Crystal  Space group  Theory  Result
trigonal SnGeSiO₆  P312, trigonal  SOGGA11  formation energy from the elements -1.6 eV atom⁻¹
cubic CuPd₇  Fm3̄m, cubic  PET-OMat-S (machine-learned potential)  polycrystalline P-wave velocity 4.227 km s⁻¹; isotropic aggregate VS 1.852 km s⁻¹; Debye temperature from elastic constants 252.9 K
monoclinic Ir₃Si₂  C2/m, monoclinic  MACE-MPA-0 (machine-learned potential)  cell volume per atom 14 Å³/atom
monoclinic BiLi₂SbTe₄  P2/m, monoclinic  TASK  hole effective mass (harmonic mean over directions) 0.775 m_0